First-principles data

EAM (force field) predicts that Ta2Mo [Fmmm] has a V/N of 17.1 A^3/atom.